Computed values

monoclinic BaZn2H6 (C2/m) by r2SCAN shifted to the HSE06 gap → refractive index in the long-wavelength limit 2.04, optical permittivity ε_opt 4.18, index of refraction n for 589 nm light 2.12, static electronic birefringence 0.089, refractive-index anisotropy at 589 nm 0.101, V_d 19
monoclinic Li4NiPtO6 (C2) by r2SCAN+U shifted to the HSE06 gap → refractive index in the long-wavelength limit 2.49, optical permittivity ε_opt 6.18, index of refraction n for 589 nm light 2.82, static electronic birefringence 0.281, refractive-index anisotropy at 589 nm 0.425, optical absorption edge at 1 μm⁻¹ (direct transitions only) 2.46 eV
orthorhombic W11MoO36 (Pmmm) by r2SCAN shifted to the HSE06 gap → refractive index in the long-wavelength limit 2.47, optical permittivity ε_opt 6.12, index of refraction n for 589 nm light 2.76, static electronic birefringence 0.093, refractive-index anisotropy at 589 nm 0.212, optical absorption edge at 1 μm⁻¹ (direct transitions only) 2.68 eV
Ag2MgGeSe4 (I-4) by r2SCAN+rVV10 shifted to the HSE06 gap → refractive index in the long-wavelength limit 2.61, optical permittivity ε_opt 6.79, index of refraction n for 589 nm light 2.98, static electronic birefringence 0.031, refractive-index anisotropy at 589 nm 0.096, optical absorption edge at 1 μm⁻¹ (direct transitions only) 1.72 eV
monoclinic BiGaTe (Pm) by r2SCAN+rVV10 shifted to the HSE06 gap → refractive index in the long-wavelength limit 3.26, optical permittivity ε_opt 10.6, index of refraction n for 589 nm light 4.08, static electronic birefringence 0.257, refractive-index anisotropy at 589 nm 0.349, optical absorption edge at 1 μm⁻¹ (direct transitions only) 1.63 eV
triclinic Mn8O21 (P-1) by r2SCAN+U shifted to the HSE06 gap → refractive index in the long-wavelength limit 2.62, optical permittivity ε_opt 6.86, index of refraction n for 589 nm light 2.54, static electronic birefringence 0.337, refractive-index anisotropy at 589 nm 1.221, optical absorption edge at 1 μm⁻¹ (direct transitions only) 1.55 eV
Au4PbP10 (R3m) by r2SCAN shifted to the HSE06 gap → refractive index in the long-wavelength limit 3.70, optical permittivity ε_opt 13.7, index of refraction n for 589 nm light 4.78, static electronic birefringence 0.039, refractive-index anisotropy at 589 nm 0.145, optical absorption edge at 1 μm⁻¹ (direct transitions only) 1.59 eV
orthorhombic RbNp2F7 (Cmmm) by r2SCAN shifted to the HSE06 gap → refractive index in the long-wavelength limit 1.53, optical permittivity ε_opt 2.34, index of refraction n for 589 nm light 1.55, static electronic birefringence 0.015, refractive-index anisotropy at 589 nm 0.026, V_d 27
monoclinic ZnAl2Se2S2 (C2) by r2SCAN shifted to the HSE06 gap → refractive index in the long-wavelength limit 2.28, optical permittivity ε_opt 5.21, index of refraction n for 589 nm light 2.38, static electronic birefringence 0.022, refractive-index anisotropy at 589 nm 0.029, V_d 19
Sr3P3O10Cl (Pnma) by r2SCAN shifted to the HSE06 gap → refractive index in the long-wavelength limit 1.64, optical permittivity ε_opt 2.69, index of refraction n for 589 nm light 1.65, static electronic birefringence 0.022, refractive-index anisotropy at 589 nm 0.023, V_d 72
HfCoAs (F-43m) by r2SCAN shifted to the HSE06 gap → refractive index in the long-wavelength limit 3.90, optical permittivity ε_opt 15.2, index of refraction n for 589 nm light 4.75, optical absorption edge at 1 μm⁻¹ (direct transitions only) 2.35 eV, calculated absorption onset relative to the band gap 0.55 eV, optical absorption edge at 10 μm⁻¹ (direct transitions only) 2.40 eV
triclinic C16H38Br2N2O2 (P-1) by r2SCAN+rVV10 shifted to the HSE06 gap → refractive index in the long-wavelength limit 1.62, optical permittivity ε_opt 2.62, index of refraction n for 589 nm light 1.64, static electronic birefringence 0.017, refractive-index anisotropy at 589 nm 0.018, V_d 56
HgFe(SCN)4 (I-4) by r2SCAN shifted to the HSE06 gap → refractive index in the long-wavelength limit 1.99, optical permittivity ε_opt 3.96, index of refraction n for 589 nm light 2.12, static electronic birefringence 0.279, refractive-index anisotropy at 589 nm 0.433, optical absorption edge at 1 μm⁻¹ (direct transitions only) 2.51 eV
Bi(HSeO3)(SeO3) (Cc) by r2SCAN shifted to the HSE06 gap + SOC → refractive index in the long-wavelength limit 1.99, optical permittivity ε_opt 3.96, index of refraction n for 589 nm light 2.05, static electronic birefringence 0.129, refractive-index anisotropy at 589 nm 0.145, V_d 24
cubic K4HgNp3O12 (Im-3m) by r2SCAN shifted to the HSE06 gap → refractive index in the long-wavelength limit 2.16, optical permittivity ε_opt 4.68, index of refraction n for 589 nm light 2.27, optical absorption edge at 1 μm⁻¹ (direct transitions only) 3.23 eV, calculated absorption onset relative to the band gap 0.56 eV, optical absorption edge at 10 μm⁻¹ (direct transitions only) 3.66 eV
tetragonal BaCdAsF (P4/nmm) by r2SCAN shifted to the HSE06 gap → refractive index in the long-wavelength limit 2.73, optical permittivity ε_opt 7.45, index of refraction n for 589 nm light 3.19, static electronic birefringence 0.183, refractive-index anisotropy at 589 nm 0.445, optical absorption edge at 1 μm⁻¹ (direct transitions only) 2.02 eV
Li2NdReN4 (Pmn21) by r2SCAN shifted to the HSE06 gap → refractive index in the long-wavelength limit 2.54, optical permittivity ε_opt 6.44, index of refraction n for 589 nm light 2.70, static electronic birefringence 0.115, refractive-index anisotropy at 589 nm 0.149, V_d 12
tetragonal RbK2Mn2F7 (I4/mmm) by r2SCAN+U shifted to the HSE06 gap → refractive index in the long-wavelength limit 1.46, optical permittivity ε_opt 2.14, index of refraction n for 589 nm light 1.47, static electronic birefringence 0.001, refractive-index anisotropy at 589 nm 0.002, V_d 79
Na2Pb3US6 (C2/m) by r2SCAN+rVV10 shifted to the HSE06 gap → refractive index in the long-wavelength limit 2.53, optical permittivity ε_opt 6.42, index of refraction n for 589 nm light 2.68, static electronic birefringence 0.117, refractive-index anisotropy at 589 nm 0.146, optical absorption edge at 1 μm⁻¹ (direct transitions only) 2.61 eV
rhombohedral PbNb2O6 (R3m) by r2SCAN shifted to the HSE06 gap → refractive index in the long-wavelength limit 2.28, optical permittivity ε_opt 5.21, index of refraction n for 589 nm light 2.36, static electronic birefringence 0.080, refractive-index anisotropy at 589 nm 0.088, V_d 22 [measured: refractive index = 2.476 (changbaiite (trigonal), at 589 nm, in the basal plane)]
Ba3MgW2O9 (C2) by r2SCAN+U shifted to the HSE06 gap → refractive index in the long-wavelength limit 2.36, optical permittivity ε_opt 5.59, index of refraction n for 589 nm light 1.98, static electronic birefringence 0.023, refractive-index anisotropy at 589 nm 0.722, optical absorption edge at 1 μm⁻¹ (direct transitions only) 1.57 eV
triclinic BiAuS2 (P1) by r2SCAN+rVV10 shifted to the HSE06 gap → refractive index in the long-wavelength limit 3.11, optical permittivity ε_opt 9.66, index of refraction n for 589 nm light 3.81, static electronic birefringence 0.122, refractive-index anisotropy at 589 nm 0.203, optical absorption edge at 1 μm⁻¹ (direct transitions only) 1.93 eV
monoclinic InCrF4 (C2/m) by r2SCAN+U+rVV10 shifted to the HSE06 gap → refractive index in the long-wavelength limit 1.86, optical permittivity ε_opt 3.45, index of refraction n for 589 nm light 1.97, static electronic birefringence 0.263, refractive-index anisotropy at 589 nm 0.381, optical absorption edge at 1 μm⁻¹ (direct transitions only) 2.47 eV
monoclinic YAlSe3 (Cm) by r2SCAN+rVV10 shifted to the HSE06 gap → refractive index in the long-wavelength limit 2.40, optical permittivity ε_opt 5.77, index of refraction n for 589 nm light 2.58, static electronic birefringence 0.093, refractive-index anisotropy at 589 nm 0.143, optical absorption edge at 1 μm⁻¹ (direct transitions only) 2.52 eV